formula, symmetry, functional, formation energy per atom [eV per atom], experimental value
Mo₃O₇F₂, "Amm2, orthorhombic", r2SCAN, -2.3, -
ZrN (zirconium nitride), "P6₃/mmc, hexagonal", r²SCAN+rVV10, -2.0, "ZrN (Fm-3m): formation enthalpy -87 kcal/mol, or -1.89 eV/atom (298 K)"
Mg3Cd5Se16, P1, r²SCAN+rVV10, -0.7, -
Li₂Ag intermetallic, "P6/mmm, hexagonal", PBEsol, -0.2, -
CsNaSn2Sb2, R3m, r²SCAN+rVV10, -0.4, -
CsRb4SnP3, P21/c, r²SCAN+rVV10, -0.5, -
ErTeI, "Pmmn, orthorhombic", rev-vdW-DF2, -1.4, -
CaNd₅P₂S₄, "C2/m, monoclinic", r2SCAN, -2.2, -